Simulation summary

crystal	case	theory	remark	initial-state ΔBE(Zn 1s) vs. the Zn mean in the defect-free film [eV]	initial-state Zn 1s core-level binding energy shift relative to the same atom in the defect-free structure [eV]
amorphous InGaZnO4	Zn atom (bonded to 4 O; 3.46 Å from the defect) at an O vacancy holding one H (charge -1; as H on metal; the missing O was bonded to 3 In and 1 Ga; nearest metals In at 1.6 Å, In at 1.8 Å, In at 2.2 Å, Zn at 3.5 Å and Ga at 3.6 Å)	r²SCAN	not checked against measurements; a learned potential made the glass; metals trap two of the electrons, and in HSE06 such forms are almost never as stable as charge +1; without the cell's charged background, about 0.2 eV higher per unit of positive charge; with the core hole its sign may differ	0.09	0.08